{"compound": "Ba2(OH)4·3H2O", "space_group": "#6", "method": "r²SCAN+rVV10", "cell volume per atom [A^3/atom]": 10.3}